{"formula": "brownmillerite-type Ca2FeGaO5", "xc": "r2SCAN+SOC", "magnetic anisotropy constant K [MJ/m³]": 0.090, "anisotropy energy E_ani [meV per magnetic atom]": 0.063}
{"formula": "BiCrSe2", "sg": "R-3m, #166", "xc": "r2SCAN+SOC", "magnetic anisotropy constant K [MJ/m³]": 0.80, "anisotropy energy E_ani [meV per magnetic atom]": 0.49}